| compound | case | theory | remark | result |
|---|---|---|---|---|
| Ti3AlC(001)/a-HfO2/Ti3AlC(001) stack | Ti atom (bonded to 1 C at 2.06 Å, 1 O at 2.42 Å, 2 Al at 2.65 to 2.85 Å and 1 Hf at 2.84 Å; in the electrode's outer plane) in a stack | r²SCAN ΔSCF | atoms' shifts narrowly missed their lab check; one small model of the interface; the stack's own moments are left out | EB(Ti 2p3/2) relative to EF, calibrated to one measured peak 453.99 eV; shift in Ti 2p binding energy from its average over the electrode's interior titanium atoms -0.24 eV |
| OH-terminated amorphous SiO2 (4.1 OH nm⁻²) | reaction Ru(tmm)(CO)3 → Ru(tmm)(CO)2* + CO (Ru(tmm)(CO)3 = tricarbonyl(trimethylenemethane)ruthenium) at a full inhibitor layer of butanoic acid (bound by nPrCOOH + OH* → C4H7O2* + H2O; 3.4 per nm²), 10 Pa gas pressure, 1.45 nm² cell | transition-state theory on HSE06-D3(BJ)//r²SCAN+rVV10 | not checked against measurements; one patch of a glass that a learned potential made; the separated products may be too high; the slab has a lower form; with estimated vibrations | Arrhenius activation energy for desorption of the gaseous product at 250 °C 0.29 eV; log10 of the rate coefficient for desorption of the gaseous product in s⁻¹ at 250 °C 12.3 |
| bare Ru(0001) | reaction SiMe3Cl → SiMe3* + Cl* (SiMe3Cl = chlorotrimethylsilane), 1.01 nm² cell | optB88-vdW//r²SCAN+rVV10 | not checked against measurements | annealed-surface reaction energy, separated reactants to adsorbed products -1.73 eV |
| glassy InGaZnO4 | H atom (neighbours Ga at 1.62 Å (which has 2 O), Zn at 1.75 Å (4 O); nearest O at 2.21 and 2.47 Å) at an O vacancy holding one H (charge -1; as H on metal; the missing O was bonded to 1 In, 1 Ga and 1 Zn; nearest metals In at 1.5 Å, Ga at 1.6 Å, Ga at 2.6 Å, Ga at 3.5 Å and Ga at 3.6 Å) | LAK on r²SCAN geometries | such values missed their lab check, which had only other elements; a learned potential made the glass; the structure isn't a minimum in HSE06; metals trap two of the electrons, and in HSE06 such forms are almost never as stable as charge +1 | C_Q (e²qQ/h) of ²H 0.079 MHz; electric-field-gradient (EFG) asymmetry η 0.33 |
| amorphous HfO2 with 6.7 OH per nm² | reaction O-H* + Hf(MeCp)2Me(OMe) → O-Hf(MeCp)2(OMe)* + CH4 (Hf(MeCp)2Me(OMe) = methoxo(methyl)bis(methylcyclopentadienyl)hafnium) at a full inhibitor layer of acetylacetone (enol) (bound by Hacac + OH* → C5H7O2* + H2O; 3.3 per nm²), 1.19 nm² cell | ωB97M-V//r²SCAN+rVV10 | not checked against measurements; a surface atom is drawn up, over an unknown barrier; one patch of a glass that a learned potential made | ΔEr for forming the adsorbed products from the non-interacting reactants 0.09 eV |
| monoclinic zirconium oxide | C_i defect, charge +3, spin 1/2, about C1 symmetry, nucleus: O with 4 Zr at 2.10 to 2.32 Å, 2.48 Å from the atom with the most spin | DD-PBE0 on HSE06 geometries | this charge is never the stable one | a_iso(¹⁷O) -18.6 MHz; anisotropic ¹⁷O hyperfine coupling constant b (A∥ = a + 2b) -5.83 MHz; ¹⁷O quadrupolar coupling constant CQ -1.25 MHz; N↑ − N↓ in the atom's Voronoi cell 0.040 electrons |
| the gas-phase dissociative ionization e⁻ + InMe2(tBu) → InMe(tBu)⁺ + CH3 + 2 e⁻ | - | r²SCAN-D4//ωB97X-D3(BJ) | not checked against measurements | 0 K thermochemical limit for the reaction 8.04 eV |
| adsorbate-free Si(001)-(2×1) | reaction GeH4(g) → GeH3* + H* (dissociative adsorption) at facing atoms of two dimer rows (bare Si and bare Si), A = 2.36 nm² per surface cell | transition-state theory on r²SCAN+rVV10 | this method missed its lab check on barriers; a state with two lone dangling bonds may have a lower, spin-polarized form | log10 of the reaction rate per free site in s⁻¹ from the gas at 1 Torr and 800 °C 4.3; log10 of the reaction rate per free site in s⁻¹ from the gas at 1 Torr and 1000 °C 4.1 |